DFT results

Compound, System, Functional, Remark, Result
H-terminated Ge(110) (one H per surface Ge atom), "etch step (*Ge)(*GeH)2Ge• + C2F6(g) → (*Ge)(*GeH)2GeF + CF3(CF2)(g) (the dangling bond taking F from C2F6), A_cell = 1.36 nm²", r2SCAN+rVV10, "its k-points omit Γ, so the gap may be too wide", "energy of the highest occupied state of the initial slab, referenced to vacuum -4.87 eV; slab LUMO energy vs. vacuum before the reaction step -4.05 eV; E_HOMO of the reacted slab (E_vac = 0, any gas product removed) -5.18 eV"
"fluorinated wurtzite ZnO(0001), with 5.6 bridging F per nm²", "etch step *ZnF2 + *O + HF(g) + HF(g) → *ZnF2-F + *O-H + HF(g), where F is shared with Zn and Zn (HF splitting its H-F bond over ZnF2 and O, with a second HF as the proton's relay), 1.08 nm² cell", r2SCAN+rVV10, the polar slab has an unscreened field, "energy of the highest occupied state of the initial slab, referenced to vacuum -6.81 eV; slab LUMO energy vs. vacuum before the reaction step -5.22 eV"
"fluorinated anatase TiO2(101) (5.2 terminal F nm⁻², 5.2 bridging F nm⁻²)", "etch step *TiF + *O + HF(g) + H2O(g) → *TiF-F + *O-H + H2O(g), where F is shared with Ti (HF splitting its H-F bond over TiF and O, with H2O as the proton's relay), at a site with one Ti that starts bonded to O at 1.86, O at 1.93, O at 1.93, O at 1.96, O at 2.00 and F at 1.98 Å, 1.16 nm² cell", r2SCAN+rVV10, -, "energy of the highest occupied state of the initial slab, referenced to vacuum -9.68 eV; slab LUMO energy vs. vacuum before the reaction step -6.75 eV; E_HOMO of the reacted slab (E_vac = 0, any gas product removed) -9.56 eV; vacuum-referenced energy of the slab's lowest unoccupied state after reaction and desorption of any volatile product -6.63 eV"
pristine (111) facet of bixbyite-phase Y2O3, "etch step *Y + *OH + HBr(g) → *Y-Br + H2O(g) (HBr turning OH into H2O; once the site has reacted with 1 HBr), A_cell = 1.94 nm²", r2SCAN+rVV10, -, "E_HOMO of the reacted slab (E_vac = 0, any gas product removed) -6.10 eV; vacuum-referenced energy of the slab's lowest unoccupied state after reaction and desorption of any volatile product -2.58 eV; outward dipole difference per cell, μ_final − μ_initial, between the surfaces after and before the step, with any gaseous product desorbed -0.31 e Å"
H-terminated Si(110) (one H per surface Si atom), "etch step (*Si)(*SiH)2SiH + Cl2(g) → (*SiH)2SiHCl + *SiCl (Cl2 breaking the Si-Si back bond), A_cell = 1.25 nm²", r2SCAN+rVV10, "its k-points omit Γ, so the gap may be too wide", "energy of the highest occupied state of the initial slab, referenced to vacuum -5.31 eV; slab LUMO energy vs. vacuum before the reaction step -3.23 eV; E_HOMO of the reacted slab (E_vac = 0, any gas product removed) -5.65 eV; vacuum-referenced energy of the slab's lowest unoccupied state after reaction and desorption of any volatile product -3.55 eV"
(101) surface of α-cristobalite SiO2 with 4.9 Q³ silanols per nm², "reaction O-H* + SiMe2(OMe)2 → O-SiMe2(OMe)* + MeOH (first ligand exchange), A_cell = 1.63 nm²", r2SCAN+rVV10, -, "post-reaction HOMO level of the slab relative to E_vac (any gaseous by-product removed) -7.23 eV; E_LUMO − E_vac of the slab after reaction, with any gaseous byproduct removed -1.12 eV; μ_after − μ_before for the surface in this step (per cell, outward component, without any gaseous product) 0.43 e Å"
clean a-Al2O3 surface, "etch step *Al + *OH + HF(g) → *Al-F + H2O(g) (HF turning OH into H2O; once the site has reacted with 1 HF), at a site with one Al that starts bonded to O at 1.78, O at 1.79, O at 1.86, O at 1.89 and O at 1.89 Å, 1.11 nm² cell", r2SCAN+rVV10, one patch of a glass that a learned potential made, "energy of the highest occupied state of the initial slab, referenced to vacuum -7.47 eV; slab LUMO energy vs. vacuum before the reaction step -3.07 eV"